chalcopyrite ZnGeSb2 (space group I-42d), (101) surface, top layer a half layer of Sb, then Zn, Sb and Ge, from the bulk band edges by DFT-HSE06 → electron affinity 3.71 eV